| Crystal | Symmetry | Functional | Remark | Formation energy [eV/atom] |
|---|---|---|---|---|
| FrKLuAgCl6 | F-43m | GGA-PBEsol | - | -1.82 |
| BaCaAl4Se4Te4 | C222 | HSE | - | -1.20 |
| Zr2TiS6 | P-31m | DFT-LDA | doubtful: it includes the strain energy of another functional's geometry | -1.59 |
| Cs2HfF4Cl2 | C2/m | DFT-LDA | - | -3.16 |
| Cs2RbIrO6 | Fm-3m | MS2 | doubtful: it includes the strain energy of another functional's geometry | -1.00 |
| Cs3SnSb3 | Cm | GAM | doubtful: it includes the strain energy of another functional's geometry | -0.29 |
| Rh5RuAl6 | Cmmm | r2SCAN+rVV10 | - | -1.12 |
| Bi4S3 | R-3m | DFT-LDA | doubtful: it includes the strain energy of another functional's geometry | -0.38 |
| LiSb3O8 | C2/m | mBEEF | doubtful: it relaxed to a cell whose proportions differ from the given one's by over 8% | -1.49 |
| CsCoC4O4 | I-4 | GGA-PBEsol | - | -0.86 |
| Au2ZnIn3 | Pn-3m | GGA-PBEsol | - | -0.19 |
| MgZnCu2N | P4/mmm | TM | - | 0.35 |
| LaScPtNiZn4 | Amm2 | PET-OMat-S (machine-learned potential) | - | -0.51 |
| TaTcIrGa | P42/mmc | PET-OMAD-S (machine-learned potential) | - | -0.43 |
| AgCu7 | P2/m | PET-OMat-S (machine-learned potential) | - | 0.06 |
| Mn6S4SeTe | Cm | GGA-PBEsol | not the ground state | -0.23 |